First-principles data

At the HSE06 with spin-orbit coupling where it matters, at 300 K level, trigonal PrAlTeO6 (space group P-31c, no. 163) (remark: without spin-orbit coupling) shows a density-of-states mass of the electrons in HSE06 of 0.54 mₑ.
According to HSE06 with spin-orbit coupling where it matters, at 300 K, rhombohedral YIn(BO3)2 (space group R-3, no. 148) has a density-of-states mass of the electrons in HSE06 of 0.60 mₑ.